compound; symmetry; system; functional; remark; result; experiment
MoTa4C4; P3m1; -; r²SCAN; -; "area-weighted mean surface energy from the Wulff construction 1.86 J m⁻²; area fraction of the dominant facet family in the Wulff shape 97 %; flatness of the equilibrium crystal shape 1; elongation ratio of the Wulff shape 1.06; sphericity (Wulff construction) 0.82; formation energy E_f of 5 nm NPs -0.387 eV per atom"; -
In4IrLa; Pmma; -; r²SCAN; -; "area-weighted mean surface energy from the Wulff construction 0.86 J m⁻²; area fraction of the dominant facet family in the Wulff shape 49 %; flatness of the equilibrium crystal shape 1.005; elongation ratio of the Wulff shape 1; sphericity (Wulff construction) 0.95; formation energy E_f of 5 nm NPs -0.385 eV per atom"; -
ZrSc8N6; R-3; -; DFT-LDA; -; "area-weighted mean surface energy from the Wulff construction 1.57 J m⁻²; flatness of the equilibrium crystal shape 1.229; elongation ratio of the Wulff shape 1; formation energy E_f of 5 nm NPs -1.691 eV per atom"; -
copper cadmium tin selenide (Cu2CdSnSe4); I-42m; -; DFT-LDA; -; "area-weighted mean surface energy from the Wulff construction 0.51 J m⁻²; area fraction of the dominant facet family in the Wulff shape 27 %; flatness of the equilibrium crystal shape 1.283; elongation ratio of the Wulff shape 1; sphericity (Wulff construction) 0.95; formation energy E_f of 5 nm NPs -0.231 eV per atom"; -
K2Nb3Se6; Amm2; -; r²SCAN; with most of the surface rearranged; "area-weighted mean surface energy from the Wulff construction 0.53 J m⁻²; area fraction of the dominant facet family in the Wulff shape 37 %; flatness of the equilibrium crystal shape 1.68; elongation ratio of the Wulff shape 1.18; sphericity (Wulff construction) 0.87; formation energy E_f of 5 nm NPs -1.098 eV per atom"; -
MoMg2O5; C2/m; -; r²SCAN; -; "area-weighted mean surface energy from the Wulff construction 0.55 J m⁻²; area fraction of the dominant facet family in the Wulff shape 38 %; flatness of the equilibrium crystal shape 1.33; elongation ratio of the Wulff shape 1.13; sphericity (Wulff construction) 0.85; formation energy E_f of 5 nm NPs -2.484 eV per atom"; -
Y5P4S; I4/mmm; -; r2SCAN+rVV10; -; "area-weighted mean surface energy from the Wulff construction 0.96 J m⁻²; flatness of the equilibrium crystal shape 1; elongation ratio of the Wulff shape 1.07; sphericity (Wulff construction) 0.81; formation energy E_f of 5 nm NPs -1.815 eV per atom"; -
IrLaO4; P21/c; -; r²SCAN; with most of the surface rearranged; "area-weighted mean surface energy from the Wulff construction 0.769 J m⁻²; flatness of the equilibrium crystal shape 1.27; elongation ratio of the Wulff shape 1.11; formation energy E_f of 5 nm NPs -1.864 eV per atom"; -
GaV2N MAX phase; -; -; GGA-PBEsol; -; "area-weighted mean surface energy from the Wulff construction 2.046 J m⁻²; area fraction of the dominant facet family in the Wulff shape 50 %; flatness of the equilibrium crystal shape 1; elongation ratio of the Wulff shape 1.4; sphericity (Wulff construction) 0.93; formation energy E_f of 5 nm NPs -0.711 eV per atom"; -
AlZnSbTe; Pmn21; -; r2SCAN+rVV10; -; "area-weighted mean surface energy from the Wulff construction 0.54 J m⁻²; flatness of the equilibrium crystal shape 1.44"; -
RuGaO4; Cmmm; -; r²SCAN; -; "area-weighted mean surface energy from the Wulff construction 0.852 J m⁻²; area fraction of the dominant facet family in the Wulff shape 59 %; flatness of the equilibrium crystal shape 2.94; elongation ratio of the Wulff shape 1.13"; -
scheelite strontium tungsten oxide; -; -; GGA-PBEsol; -; "area-weighted mean surface energy from the Wulff construction 0.56 J m⁻²; area fraction of the dominant facet family in the Wulff shape 43 %; flatness of the equilibrium crystal shape 1.22; elongation ratio of the Wulff shape 1; sphericity (Wulff construction) 0.932; formation energy E_f of 5 nm NPs -2.648 eV per atom"; -
Hf2Te; P4/nmm; -; r2SCAN+rVV10; -; "area-weighted mean surface energy from the Wulff construction 0.56 J m⁻²; area fraction of the dominant facet family in the Wulff shape 70 %; flatness of the equilibrium crystal shape 5.432; elongation ratio of the Wulff shape 1; sphericity (Wulff construction) 0.61; formation energy E_f of 5 nm NPs -0.406 eV per atom"; -
CsPrC2O6; C2/c; -; r2SCAN+rVV10; -; "area-weighted mean surface energy from the Wulff construction 0.51 J m⁻²; area fraction of the dominant facet family in the Wulff shape 34 %; flatness of the equilibrium crystal shape 1.32; elongation ratio of the Wulff shape 1.03; sphericity (Wulff construction) 0.89; formation energy E_f of 5 nm NPs -2.252 eV per atom"; -
Nb3As; P42/n; -; r2SCAN+rVV10; -; "area-weighted mean surface energy from the Wulff construction 2.26 J m⁻²; area fraction of the dominant facet family in the Wulff shape 38 %; flatness of the equilibrium crystal shape 1; elongation ratio of the Wulff shape 1.16; sphericity (Wulff construction) 0.94; formation energy E_f of 5 nm NPs -0.217 eV per atom"; -
MnCu2SiSe4; Pmn21; -; r2SCAN+rVV10; -; area-weighted mean surface energy from the Wulff construction 0.46 J m⁻²; -
Sc2GeTe4; C2/m; -; r2SCAN+rVV10; -; "area-weighted mean surface energy from the Wulff construction 0.39 J m⁻²; area fraction of the dominant facet family in the Wulff shape 36 %; flatness of the equilibrium crystal shape 1.37; elongation ratio of the Wulff shape 1.34; sphericity (Wulff construction) 0.848; formation energy E_f of 5 nm NPs -0.900 eV per atom"; -
Y4CO3; Pm-3m; -; r²SCAN; -; "area-weighted mean surface energy from the Wulff construction 1.14 J m⁻²; area fraction of the dominant facet family in the Wulff shape 82 %; flatness of the equilibrium crystal shape 1; elongation ratio of the Wulff shape 1; formation energy E_f of 5 nm NPs -2.393 eV per atom"; -
weberite-type CrNiAg2F7; -; -; r2SCAN+U; -; "area-weighted mean surface energy from the Wulff construction 0.64 J m⁻²; area fraction of the dominant facet family in the Wulff shape 61 %; flatness of the equilibrium crystal shape 1.11; elongation ratio of the Wulff shape 1.24; formation energy E_f of 5 nm NPs -2.117 eV per atom"; -
Cu4SiP8; I41/a; -; GGA-PBEsol; -; "area-weighted mean surface energy from the Wulff construction 0.90 J m⁻²; area fraction of the dominant facet family in the Wulff shape 36 %; flatness of the equilibrium crystal shape 1.05; elongation ratio of the Wulff shape 1; sphericity (Wulff construction) 0.955; formation energy E_f of 5 nm NPs -0.058 eV per atom"; -
NbInS2; P-6m2; -; r²SCAN; with most of the surface rearranged; "area-weighted mean surface energy from the Wulff construction 0.49 J m⁻²; area fraction of the dominant facet family in the Wulff shape 58 %; flatness of the equilibrium crystal shape 3.348; elongation ratio of the Wulff shape 1; sphericity (Wulff construction) 0.74; formation energy E_f of 5 nm NPs -0.941 eV per atom"; -
W2NaO6; Fm-3m; -; r²SCAN; -; "area-weighted mean surface energy from the Wulff construction 1.092 J m⁻²; flatness of the equilibrium crystal shape 1; elongation ratio of the Wulff shape 1; sphericity (Wulff construction) 0.97; formation energy E_f of 5 nm NPs -2.229 eV per atom"; -
Ir2AlO6; P42/mnm; -; r²SCAN; -; "area-weighted mean surface energy from the Wulff construction 1.93 J m⁻²; area fraction of the dominant facet family in the Wulff shape 44 %; flatness of the equilibrium crystal shape 1; elongation ratio of the Wulff shape 1.09; sphericity (Wulff construction) 0.92; formation energy E_f of 5 nm NPs -1.421 eV per atom"; -
AlFeSc; Cmcm; -; r²SCAN; -; "area-weighted mean surface energy from the Wulff construction 1.736 J m⁻²; flatness of the equilibrium crystal shape 1.01; elongation ratio of the Wulff shape 1; sphericity (Wulff construction) 0.96; formation energy E_f of 5 nm NPs -0.152 eV per atom"; -
HgSb2; P-3m1; -; r²SCAN; with most of the surface rearranged; "area-weighted mean surface energy from the Wulff construction 0.26 J m⁻²; area fraction of the dominant facet family in the Wulff shape 39 %; flatness of the equilibrium crystal shape 1.24; elongation ratio of the Wulff shape 1; sphericity (Wulff construction) 0.95; formation energy E_f of 5 nm NPs 0.101 eV per atom"; -
InCdZr2; P4/mmm; -; r²SCAN; -; "area-weighted mean surface energy from the Wulff construction 1.50 J m⁻²; area fraction of the dominant facet family in the Wulff shape 46.7 %; flatness of the equilibrium crystal shape 1; elongation ratio of the Wulff shape 1.1; sphericity (Wulff construction) 0.95; formation energy E_f of 5 nm NPs -0.046 eV per atom"; -
GaNi4Y2Ge3; P4mm; -; r2SCAN+rVV10; -; "area-weighted mean surface energy from the Wulff construction 1.61 J m⁻²; flatness of the equilibrium crystal shape 1.343; elongation ratio of the Wulff shape 1; sphericity (Wulff construction) 0.93; formation energy E_f of 5 nm NPs -0.495 eV per atom"; -
Hf4C3; C2/c; -; r²SCAN; -; "area-weighted mean surface energy from the Wulff construction 2.12 J m⁻²; area fraction of the dominant facet family in the Wulff shape 59 %; flatness of the equilibrium crystal shape 1.025; elongation ratio of the Wulff shape 1.01; sphericity (Wulff construction) 0.84; formation energy E_f of 5 nm NPs -0.721 eV per atom"; -
diamond-cubic Ge; Fd-3m; face: (3 1 1); r2SCAN+rVV10; -; "area-weighted mean surface energy from the Wulff construction 1.28 J m⁻²; flatness of the equilibrium crystal shape 1; elongation ratio of the Wulff shape 1; sphericity (Wulff construction) 0.98; formation energy E_f of 5 nm NPs 0.220 eV per atom; contribution of {311} to the surface area of the equilibrium crystal shape (ECS) 0.0 %"; surface energy = 1.06 J/m² ({111} implied)
GdB2O5H; P21/c; -; r²SCAN; -; "area-weighted mean surface energy from the Wulff construction 0.62 J m⁻²; area fraction of the dominant facet family in the Wulff shape 24 %; flatness of the equilibrium crystal shape 1.24; formation energy E_f of 5 nm NPs -2.575 eV per atom"; -
Sc4BiTe3; P63/mmc; -; r2SCAN+rVV10; -; "area-weighted mean surface energy from the Wulff construction 0.86 J m⁻²; area fraction of the dominant facet family in the Wulff shape 41 %; flatness of the equilibrium crystal shape 1; elongation ratio of the Wulff shape 1.19; sphericity (Wulff construction) 0.94; formation energy E_f of 5 nm NPs -1.064 eV per atom"; -
Ir2Mn; Cmcm; -; r²SCAN; -; "area-weighted mean surface energy from the Wulff construction 2.44 J m⁻²; flatness of the equilibrium crystal shape 1.04; elongation ratio of the Wulff shape 1.02; sphericity (Wulff construction) 0.93; formation energy E_f of 5 nm NPs -0.041 eV per atom"; -